DFT results

Ir2ZnAl (P4/mmm) by WC (remark: doubtful) -> average DOS within approximately ±0.4 eV of the Fermi level 0.319 states/eV per atom
MgIr2O6 (P-42_1m, tetragonal) by LAK -> average DOS within approximately ±0.4 eV of the Fermi level 0.511 states/eV per atom